When MnGeO4 [Pmmm] is calculated with r2SCAN meta-GGA, the maximum magnetic moment on an individual atom is 2.43 Bohr magnetons, the magnetisation μ0M is 0.00 T and the energy by which FM order is favored over the best competing order is -28 meV per magnetic atom.
When FeAlSb [P4/mbm] is calculated with r2SCAN+rVV10, the maximum magnetic moment on an individual atom is 2.34 Bohr magnetons, the magnetisation μ0M is 0.49 T, the absolute spin polarisation at the Fermi level is 9 % and the energy by which FM order is favored over the best competing order is 20 meV per magnetic atom.
When ZrB [Cmcm] is calculated with r2SCAN meta-GGA (remark: the magnetic order is undecided), the maximum magnetic moment on an individual atom is 0.09 Bohr magnetons, the magnetisation μ0M is 0.10 T, the absolute spin polarisation at the Fermi level is 33 % and the energy by which FM order is favored over the best competing order is 3.1 meV per magnetic atom.
We ran r2SCAN meta-GGA on Y2Mg2RuIr4Zn3 [Pm] (remark: the magnetic order is undecided) and found that its maximum magnetic moment on an individual atom is 0.61 Bohr magnetons, its magnetisation μ0M is 0.00 T, its absolute spin polarisation at the Fermi level is 0.00 % and its energy by which FM order is favored over the best competing order is -3 meV per magnetic atom.
When LaVAl2 [Pmmn] is calculated with r2SCAN meta-GGA, the maximum magnetic moment on an individual atom is 2.03 Bohr magnetons, the magnetisation μ0M is 0.00 T and the absolute spin polarisation at the Fermi level is 0.00 %.
We ran r2SCAN meta-GGA on HfMn3Rh4 [Im-3m] and found that its maximum magnetic moment on an individual atom is 3.94 Bohr magnetons, its magnetisation μ0M is 1.34 T, its absolute spin polarisation at the Fermi level is 58 % and its energy by which FM order is favored over the best competing order is 62 meV per magnetic atom.
When Na2MgMn2P2F2 [P-3m1] is calculated with r2SCAN meta-GGA, the maximum magnetic moment on an individual atom is 3.86 Bohr magnetons, the magnetisation μ0M is 0.00 T and the energy by which FM order is favored over the best competing order is -241 meV per magnetic atom.
When GeTcO4 [P2/c] is calculated with r2SCAN meta-GGA, the maximum magnetic moment on an individual atom is 1.60 Bohr magnetons, the magnetisation μ0M is 0.00 T and the energy by which FM order is favored over the best competing order is -123 meV per magnetic atom.